Computed values

PET-MAD-S 1.6 (machine-learned potential) gives Cu₂ScAlS₃Se (space group No. 1) an arithmetic mean of the Voigt and Reuss shear moduli of 20.48 GPa, a VRH Young's modulus of 56.24 GPa, a ν (Hill average) of 0.373, a longitudinal wave velocity of the polycrystalline aggregate of 5.140 km s⁻¹, a polycrystalline transverse sound velocity of 2.313 km s⁻¹ and a Debye temperature ΘD from the average sound velocity of 284.8 K.

PET-OMat-S (machine-learned potential) gives Hg7S4Se3 (space group R3m) an arithmetic mean of the Voigt and Reuss shear moduli of 15.44 GPa, a VRH Young's modulus of 41.49 GPa, a C11 of 65.26 GPa, a C12 of 36.20 GPa, a C13 of 29.67 GPa and a C33 of 77.58 GPa.

PET-OMAD-S (machine-learned potential) gives 3R-ScCuO₂ an arithmetic mean of the Voigt and Reuss shear moduli of 32.51 GPa, a VRH Young's modulus of 90.64 GPa, a C11 of 202.5 GPa, a C12 of 77.55 GPa, a C13 of 102.9 GPa and a C33 of 378.8 GPa.

DFT (PBEsol) gives K₃Mg₂BiO₆ (space group No. 12) an arithmetic mean of the Voigt and Reuss shear moduli of 53.00 GPa, a VRH Young's modulus of 132.1 GPa, a ν (Hill average) of 0.246, a longitudinal wave velocity of the polycrystalline aggregate of 5.728 km s⁻¹ and a polycrystalline transverse sound velocity of 3.324 km s⁻¹.

MACE-MPA-0 (machine-learned potential) predicts that Ni₂AuSn (space group No. 225) has an arithmetic mean of the Voigt and Reuss shear moduli of 28.76 GPa, a VRH Young's modulus of 81.33 GPa, a C11 of 167.3 GPa, a C12 of 152.3 GPa, a C44 of 64.24 GPa and a ν (Hill average) of 0.414.

PET-OMat-S (machine-learned potential) predicts that Sc₃Pd₂Cu (space group No. 123) has an arithmetic mean of the Voigt and Reuss shear moduli of 33.11 GPa, a VRH Young's modulus of 89.46 GPa, a C11 of 128.8 GPa, a C12 of 88.22 GPa, a C13 of 84.78 GPa and a C33 of 127.5 GPa.

PET-MAD-S 1.6 (machine-learned potential) gives Ca₈SeSTe₆ (space group No. 25) an arithmetic mean of the Voigt and Reuss shear moduli of 10.14 GPa, a VRH Young's modulus of 27.58 GPa, a largest normal-mode wavenumber at the simulation cell's Brillouin-zone center of 248.8 cm⁻¹, a ν (Hill average) of 0.360, a longitudinal wave velocity of the polycrystalline aggregate of 3.730 km s⁻¹ and a polycrystalline transverse sound velocity of 1.746 km s⁻¹.

SevenNet-0 (machine-learned potential) predicts that Zr₃VN₄ (space group No. 25) has an arithmetic mean of the Voigt and Reuss shear moduli of 86.30 GPa, a VRH Young's modulus of 234.7 GPa, a ν (Hill average) of 0.359, a longitudinal wave velocity of the polycrystalline aggregate of 7.577 km s⁻¹, a polycrystalline transverse sound velocity of 3.548 km s⁻¹ and a Debye temperature ΘD from the average sound velocity of 526.5 K.

PET-MAD-S 1.6 (machine-learned potential) gives IrRhCuSi (space group No. 216) an arithmetic mean of the Voigt and Reuss shear moduli of 81.81 GPa, a VRH Young's modulus of 220.1 GPa, a C11 of 326.4 GPa, a C12 of 191.5 GPa, a C44 of 93.10 GPa and a ν (Hill average) of 0.345.

MACE-MPA-0 (machine-learned potential) predicts that ScAg₅Si (space group No. 123) has an arithmetic mean of the Voigt and Reuss shear moduli of 21.71 GPa, a VRH Young's modulus of 59.43 GPa, a C11 of 99.86 GPa, a C12 of 57.96 GPa, a C13 of 65.78 GPa and a C33 of 100.4 GPa.

PET-OMat-S (machine-learned potential) gives Ti₂TaMoNb₂C₆ (space group No. 5) an arithmetic mean of the Voigt and Reuss shear moduli of 177.5 GPa, a VRH Young's modulus of 442.0 GPa, a largest normal-mode wavenumber at the simulation cell's Brillouin-zone center of 700.5 cm⁻¹, a ν (Hill average) of 0.245, a longitudinal wave velocity of the polycrystalline aggregate of 8.073 km s⁻¹ and a polycrystalline transverse sound velocity of 4.690 km s⁻¹.

DFT (PBEsol) predicts that Hg₂Ge₂P₃Bi (space group No. 5) has an arithmetic mean of the Voigt and Reuss shear moduli of 25.87 GPa, a VRH Young's modulus of 67.99 GPa, a ν (Hill average) of 0.314, a longitudinal wave velocity of the polycrystalline aggregate of 3.656 km s⁻¹, a polycrystalline transverse sound velocity of 1.904 km s⁻¹ and a Debye temperature ΘD from the average sound velocity of 217.9 K.

DFT (PBEsol) predicts that ordered InP₀.₅Sb₀.₅ (space group No. 31) has an arithmetic mean of the Voigt and Reuss shear moduli of 24.13 GPa, a VRH Young's modulus of 62.69 GPa, a ν (Hill average) of 0.299, a hardness (Vickers, empirical estimate) of 3.644 GPa, a longitudinal wave velocity of the polycrystalline aggregate of 3.964 km s⁻¹ and a polycrystalline transverse sound velocity of 2.123 km s⁻¹.

SevenNet-l3i5 (machine-learned potential) predicts that RbLi2F3 (space group Immm) has an arithmetic mean of the Voigt and Reuss shear moduli of 16.02 GPa, a VRH Young's modulus of 42.62 GPa and a ν (Hill average) of 0.330.

PET-MAD-S 1.6 (machine-learned potential) predicts that Bi₈PdRh₃ (space group No. 12) has an arithmetic mean of the Voigt and Reuss shear moduli of 8.08 GPa, a VRH Young's modulus of 22.64 GPa, a largest normal-mode wavenumber at the simulation cell's Brillouin-zone center of 127.1 cm⁻¹, a ν (Hill average) of 0.402, a longitudinal wave velocity of the polycrystalline aggregate of 2.068 km s⁻¹ and a polycrystalline transverse sound velocity of 0.839 km s⁻¹.

PET-MAD-S 1.6 (machine-learned potential) predicts that La₂Sc₂Si₂N (space group No. 139) has an arithmetic mean of the Voigt and Reuss shear moduli of 34.53 GPa, a VRH Young's modulus of 89.05 GPa, a C11 of 152.0 GPa, a C12 of 53.90 GPa, a C13 of 36.91 GPa and a C33 of 96.04 GPa.